r²SCAN run on AlTaO3 (space group C2/m, no. 12) finished: E_form = -2.3 eV atom⁻¹
r²SCAN run on FeZn (space group P4/mmm, no. 123) finished: maximum magnetic moment on an individual atom = 2.73 Bohr magnetons, magnetic polarization J = 1.18 T, magnitude of the spin polarization at the Fermi level = 38 %, lowest energy among non-FM spin configurations, referenced to FM = 50 meV per magnetic atom
RPA, on RPBE's structures run on Tl3Te2 (10-11) (space group P-3m1, no. 164), sites: 1 (remark: relaxed again to a c axis 8% longer than its try's) finished: H adsorption energy (RPA) = 0.41 eV
r²SCAN run on ScZrGe4 (001) (space group Amm2, no. 38) finished: surface energy γ = 1.4 J/m^2
r²SCAN run on Zr21Nb7C28N (space group P1), no spin finished: mean atomic volume = 12 A^3/atom
HSE run on Nd3TaO7 (space group C2221, no. 20) (remark: 4f levels left out) finished: calculated band-gap energy = 5.1 eV
GGA-PBEsol run on ZrAuGa2 (space group P4/mmm, no. 123), neutral Ga vacancy, Ga-rich conditions finished: energy of formation = 1.8 eV
HSE06+D3 run on Cu2ZnGeSe2S2 (space group Pmn21, no. 31) finished: magnetization M = 0.0 μB/atom